Simulation summary

## reaction ScCl* → Sc* + Cl* on Al/Sc-terminated Al3Sc(111) precovered with 13.8 Al per nm², 1.16 nm² cell
rev-vdW-DF2 results
Sc-Cl distance in the transition state (breaking bond): 5.22 Å
magnitude of the transition state's imaginary frequency (rigid slab): 22 cm-1
net Bader charge on the adsorbate in the transition state: 0.14 e
zero-point correction to the forward barrier: -0.01 eV